Computed values

ωB97M-V/C-PCM//B3LYP-D4 run on Si–O bond cleavage by aqueous OH⁻ in the low-k organosilicate cluster model Si(CH3)(OH)2-OSiH3, 1 further explicit water, etchant at 1 mol/L, associative path (remark: this method missed its lab check; with so few waters the barrier may be far off) finished: Gibbs energy barrier at 25 °C (largest rise from the reactants or any minimum reached first) = 46.8 kJ/mol, log10 of the Eyring rate per bond in s⁻¹ (25 °C, 1 mol/L of etchant) = 4.6
r2SCAN-D4/SMD//B3LYP-D4 run on the aqueous cleavage of the Si-O bond of Si(CH2OH)(OH)2-OSiH3 (a cluster model of a low-k film or a silane's monolayer) by HF with H3O⁺, 3 further explicit waters, etchant at 1 mol/L, its parts already together, associative path (remark: this method missed its lab check) finished: Gibbs energy barrier at 25 °C (largest rise from the reactants or any minimum reached first) = 40.1 kJ/mol, log10 of the Eyring rate per bond in s⁻¹ (25 °C, 1 mol/L of preassociated etchant) = 5.8
LC-ωPBE-D3(BJ)/SMD//B3LYP-D4 run on aqueous H2O2/HF oxidation of the corner Si(OH)-Si bond on an H-terminated Si10 cage representing Si(111), 3 further explicit waters, etchant at 1 mol/L, its parts already together, multistep oxidation (remark: this method missed its lab check) finished: Gibbs energy barrier at 25 °C (largest rise from the reactants or any minimum reached first) = 125.5 kJ/mol, log10 of the Eyring rate per bond in s⁻¹ (25 °C, 1 mol/L of preassociated etchant) = -9.2
ωB97M-V/SMD//B3LYP-D4 run on aqueous cleavage of the Sn-O bond of Sn(OH)3-OIn(OH)2(H2O) (a cluster model of an oxide of In, Ga, Zn or Sn, such as IGZO or ITO) by H3PO4, 3 further explicit waters, etchant at 1 mol/L, an alternative to the lowest path found, a path on which the metal first binds the new group (remark: this method missed its lab check; the metal has fewer neighbors than in many solids, so may react far more easily than its film; the metal may hold too few waters; ωB97M-V's barriers on metals are below measured ones; forms with a further bridge, which can be much lower, were left out) finished: Gibbs energy barrier at 25 °C (largest rise from the reactants or any minimum reached first) = 62.9 kJ/mol
ωB97M-V/SMD//B3LYP-D4 run on aqueous cleavage of the Si-H bond of Si(OH)-H on an edge of a ten-atom cage cut from silicon and capped with H, as on a (100) face (a cluster model of silicon) by F⁻ with NH4⁺, 3 further explicit waters, etchant at 1 mol/L, its parts already together, associative path (remark: this method missed its lab check) finished: Gibbs energy barrier at 25 °C (largest rise from the reactants or any minimum reached first) = 73.5 kJ/mol, log10 of the Eyring rate per bond in s⁻¹ (25 °C, 1 mol/L of preassociated etchant) = -0.1
LC-ωPBE-D3(BJ)/SMD//B3LYP-D4 run on breaking of the Mo-O bond in a cluster model of MoO3, MoO2(OH)-OMoO2OH, on reaction with HF2⁻ in the aqueous phase, 1 further explicit water, etchant at 1 mol/L, a path on which the metal first binds the new group (remark: this method missed its lab check; the metal has fewer neighbors than in many solids, so may react far more easily than its film; the metal may hold too few waters; with so few waters the barrier may be far off; ωB97M-V's barriers on metals are below measured ones; forms with a further bridge, which can be much lower, were left out) finished: Gibbs energy barrier at 25 °C (largest rise from the reactants or any minimum reached first) = 30.4 kJ/mol, log10 of the Eyring rate per bond in s⁻¹ (25 °C, 1 mol/L of etchant) = 7.5
r2SCAN-D4/SMD//B3LYP-D4 run on aqueous oxidation of the Si-B bond of SiH2(OH)-BH3⁻ (a cluster model of boron-doped silicon) by peracetic acid with HF, 3 further explicit waters, etchant at 1 mol/L, its parts already together, one-step oxidation (remark: this method missed its lab check; another of the molecules may react from a side branch more easily) finished: Gibbs energy barrier at 25 °C (largest rise from the reactants or any minimum reached first) = 44.6 kJ/mol, log10 of the Eyring rate per bond in s⁻¹ (25 °C, 1 mol/L of preassociated etchant) = 5.0
ωB97M-V/C-PCM//B3LYP-D4 run on hydrolysis of the Si-Si bond in Si(SiH3)(OH)2-SiH3 (a cluster model of silicon) in aqueous solution, 4 further explicit waters, in pure water, an alternative to the lowest path found, associative path (remark: this method missed its lab check) finished: Gibbs energy barrier at 25 °C (largest rise from the reactants or any minimum reached first) = 98.2 kJ/mol
ωB97M-V/C-PCM//B3LYP-D4 run on the aqueous cleavage of the Si-N bond of Si(NH2)2(OH)-NHSiH3 (a cluster model of silicon nitride) by acid hydrolysis with H3O⁺, 2 further explicit waters, etchant at 1 mol/L, an alternative to the lowest path found, associative path (remark: this method missed its lab check; the vibrations don't confirm a saddle; ωB97M-V's Si-N barriers are far below those from measured etch rates) finished: Gibbs energy barrier at 25 °C (largest rise from the reactants or any minimum reached first) = 75.9 kJ/mol
ωB97M-V/SMD//B3LYP-D4 run on HF attack on a Si(OH)F2-OSiH3 cluster representing SiO2 with Si–O bond rupture in aqueous medium, no further explicit waters, etchant at 1 mol/L, associative path (remark: this method missed its lab check) finished: Gibbs energy barrier at 25 °C (largest rise from the reactants or any minimum reached first) = 94.9 kJ/mol, log10 of the Eyring rate per bond in s⁻¹ (25 °C, 1 mol/L of etchant) = -3.8, log10 of the second-order Eyring rate constant per bond in L mol⁻¹ s⁻¹ (25 °C, dilute limit) = -3.8
r2SCAN-D4/SMD//B3LYP-D4 run on the aqueous cleavage of the Si-O bond of Si(OH)3-OC2H5 (a cluster model of deposited SiO2) by H3PO4, 3 further explicit waters, etchant at 1 mol/L, an alternative to the lowest path found, associative path (remark: this method missed its lab check) finished: Gibbs energy barrier at 25 °C (largest rise from the reactants or any minimum reached first) = 53.4 kJ/mol
ωB97M-V/SMD//B3LYP-D4 run on aqueous cleavage of the B-O bond of B(OH)F-OSi(OH)3 (a cluster model of borosilicate glass) by HO2⁻ (keeping its O-O bond), 3 further explicit waters, etchant at 1 mol/L, an alternative to the lowest path found, associative path (remark: this method missed its lab check) finished: Gibbs energy barrier at 25 °C (largest rise from the reactants or any minimum reached first) = 83.1 kJ/mol
PBE0-D3(BJ)/SMD//B3LYP-D4 run on oxidation of the In–As bond in the InAs cluster model In(OH)2(H2O)-AsH2 by H2O2 in aqueous solution, 1 further explicit water, etchant at 1 mol/L, multistep oxidation (remark: this method missed its lab check; the metal has fewer neighbors than in many solids, so may react far more easily than its film; the metal may hold too few waters; ωB97M-V's barriers on metals are below measured ones) finished: Gibbs energy barrier at 25 °C (largest rise from the reactants or any minimum reached first) = 108.2 kJ/mol, log10 of the Eyring rate per bond in s⁻¹ (25 °C, 1 mol/L of etchant) = -6.2
PBE0-D3(BJ)/SMD//B3LYP-D4 run on aqueous oxidation of the Ge-Ge bond of GeH3-GeH3 (a cluster model of germanium) by H2O2 with NH3, 3 further explicit waters, etchant at 1 mol/L, its parts already together, one-step oxidation (remark: this method missed its lab check; ωB97M-V's barriers for Ge and SiGe are far above those from measured etch rates) finished: Gibbs energy barrier at 25 °C (largest rise from the reactants or any minimum reached first) = 133.5 kJ/mol, log10 of the Eyring rate per bond in s⁻¹ (25 °C, 1 mol/L of preassociated etchant) = -10.6
r2SCAN-D4/SMD//B3LYP-D4 run on aqueous Si-Si bond oxidation reaction SiF3-SiH2F + H2O2 (cluster model of silicon), 3 further explicit waters, etchant at 1 mol/L, an alternative to the lowest path found, multistep oxidation (remark: this method missed its lab check) finished: Gibbs energy barrier at 25 °C (largest rise from the reactants or any minimum reached first) = 16.7 kJ/mol
r2SCAN-D4/SMD//B3LYP-D4 run on the aqueous cleavage of the Si-Br bond of Si(SiH3)3-Br (a cluster model of silicon after a halogen's etch) by OH⁻, 4 further explicit waters, etchant at 1 mol/L, an alternative to the lowest path found, associative path (remark: this method missed its lab check; rough, as a constrained structure stands in for a saddle) finished: Gibbs energy barrier at 25 °C (largest rise from the reactants or any minimum reached first) = 32.7 kJ/mol
PBE0-D3(BJ)/SMD//B3LYP-D4 run on aqueous oxidation of the Si-As bond of SiH2(OH)-AsH2 (a cluster model of arsenic-doped silicon) by peracetic acid, 3 further explicit waters, etchant at 1 mol/L, an alternative to the lowest path found, multistep oxidation (remark: this method missed its lab check) finished: Gibbs energy barrier at 25 °C (largest rise from the reactants or any minimum reached first) = 82.7 kJ/mol
PBE0-D3(BJ)/SMD//B3LYP-D4 run on aqueous cleavage of the Ti-N bond of Ti(OOH)(OH)2-NHTi(OH)3 (a cluster model of titanium nitride in peroxide) by F⁻, 3 further explicit waters, etchant at 1 mol/L, a path on which the metal first binds the new group (remark: this method missed its lab check; the metal has fewer neighbors than in many solids, so may react far more easily than its film; the metal may hold too few waters; ωB97M-V's barriers on metals are below measured ones; forms with a further bridge, which can be much lower, were left out) finished: Gibbs energy barrier at 25 °C (largest rise from the reactants or any minimum reached first) = 41.1 kJ/mol, log10 of the Eyring rate per bond in s⁻¹ (25 °C, 1 mol/L of etchant) = 5.6
ωB97M-V/C-PCM//B3LYP-D4 run on Si(NH2)2(OH)-N(SiH3)2 + HO2⁻ (O-O intact) in aqueous solution, Si-N bond cleavage (silicon nitride cluster model), 3 further explicit waters, etchant at 1 mol/L, associative path (remark: this method missed its lab check; ωB97M-V's Si-N barriers are far below those from measured etch rates) finished: Gibbs energy barrier at 25 °C (largest rise from the reactants or any minimum reached first) = 65.9 kJ/mol, log10 of the Eyring rate per bond in s⁻¹ (25 °C, 1 mol/L of etchant) = 1.2
LC-ωPBE-D3(BJ)/SMD//B3LYP-D4 run on the aqueous cleavage of the Ti-O bond of Ti(OH)F2-OTi(OH)3 (a cluster model of TiO2) by HF with H3O⁺, 3 further explicit waters, etchant at 1 mol/L, its parts already together, an alternative to the lowest path found, a path on which the metal first binds the new group (remark: this method missed its lab check; the metal has fewer neighbors than in many solids, so may react far more easily than its film; the metal may hold too few waters; ωB97M-V's barriers on metals are below measured ones; forms with a further bridge, which can be much lower, were left out) finished: Gibbs energy barrier at 25 °C (largest rise from the reactants or any minimum reached first) = 60.2 kJ/mol
PBE0-D3(BJ)/SMD//B3LYP-D4 run on Si–H bond oxidation in SiH(OH)2-H by aqueous HO2⁻, 3 further explicit waters, etchant at 1 mol/L, multistep oxidation (remark: this method missed its lab check) finished: Gibbs energy barrier at 25 °C (largest rise from the reactants or any minimum reached first) = 54.7 kJ/mol, log10 of the Eyring rate per bond in s⁻¹ (25 °C, 1 mol/L of etchant) = 3.2
ωB97M-V/C-PCM//B3LYP-D4 run on the aqueous cleavage of the Si-O bond of Si(OSiH3)3-OH (a cluster model of SiO2) by H3PO4 with H3O⁺, 3 further explicit waters, etchant at 1 mol/L, its parts already together, associative path (remark: this method missed its lab check) finished: Gibbs energy barrier at 25 °C (largest rise from the reactants or any minimum reached first) = 77.3 kJ/mol, log10 of the Eyring rate per bond in s⁻¹ (25 °C, 1 mol/L of preassociated etchant) = -0.8
ωB97M-V/SMD//B3LYP-D4 run on breaking of the Ge-Si bond in a cluster model of SiGe, Ge(SiH3)3-SiH3, on reaction with NH2O⁻ in the aqueous phase, 3 further explicit waters, etchant at 1 mol/L, an alternative to the lowest path found, direct path with no adduct (remark: this method missed its lab check; ωB97M-V's barriers for Ge and SiGe are far above those from measured etch rates) finished: Gibbs energy barrier at 25 °C (largest rise from the reactants or any minimum reached first) = 146.1 kJ/mol
ωB97M-V/SMD//B3LYP-D4 run on silicon nitride wet-etch step in which aqueous F⁻ with NH4⁺ breaks the Si-N bond of the model cluster Si(NHSiH3)2(NH2)-NH2, 3 further explicit waters, etchant at 1 mol/L, its parts already together, associative path (remark: this method missed its lab check; ωB97M-V's Si-N barriers are far below those from measured etch rates) finished: Gibbs energy barrier at 25 °C (largest rise from the reactants or any minimum reached first) = 42.2 kJ/mol, log10 of the Eyring rate per bond in s⁻¹ (25 °C, 1 mol/L of preassociated etchant) = 5.4
LC-ωPBE-D3(BJ)/SMD//B3LYP-D4 run on Si-O bond scission in SiF3-OZr(OH)3 (Zr silicate cluster model) by aqueous F⁻, 3 further explicit waters, etchant at 1 mol/L, associative path (remark: this method missed its lab check; the metal has fewer neighbors than in many solids, so may react far more easily than its film; the metal may hold too few waters; forms with a further bridge, which can be much lower, were left out) finished: Gibbs energy barrier at 25 °C (largest rise from the reactants or any minimum reached first) = 44.3 kJ/mol, log10 of the Eyring rate per bond in s⁻¹ (25 °C, 1 mol/L of etchant) = 5.0
r2SCAN-D4/SMD//B3LYP-D4 run on aqueous cleavage of the Si-O bond of Si(OH)3-OAs(OH)2 (a cluster model of arsenic-doped oxide) by H3PO4 with H3O⁺, 3 further explicit waters, etchant at 1 mol/L, its parts already together, an alternative to the lowest path found, associative path (remark: this method missed its lab check; a structure keeps a stray imaginary mode) finished: Gibbs energy barrier at 25 °C (largest rise from the reactants or any minimum reached first) = 55.9 kJ/mol
LC-ωPBE-D3(BJ)/SMD//B3LYP-D4 run on the aqueous cleavage of the Si-N bond of Si(NH2)2(OH)-NHSiH3 (a cluster model of silicon nitride) by H3PO4, 2 further explicit waters, etchant at 1 mol/L, associative path (remark: this method missed its lab check; probably overstates the barrier, as another protonated group would leave first; another path, with a much lower barrier, may be taken instead; ωB97M-V's Si-N barriers are far below those from measured etch rates) finished: Gibbs energy barrier at 25 °C (largest rise from the reactants or any minimum reached first) = 38.2 kJ/mol, log10 of the Eyring rate per bond in s⁻¹ (25 °C, 1 mol/L of etchant) = 6.1
r2SCAN-D4/SMD//B3LYP-D4 run on aqueous cleavage of the Si-O bond of Si(CH=CH2)(CH3)2-OSiH3 (a cluster model of a silylated oxide or low-k film) by water, 3 further explicit waters, in pure water, an alternative to the lowest path found, associative path (remark: this method missed its lab check) finished: Gibbs energy barrier at 25 °C (largest rise from the reactants or any minimum reached first) = 127.4 kJ/mol